r2SCAN+rVV10 predicts that FeC6O2N6H8 (C2/m) has a mean spins with what they induce (Fe) of 4 μB. r2SCAN+U+rVV10 predicts that VCs2Br5Cl (#42) has a mean spins with what they induce (V) of 1 μB.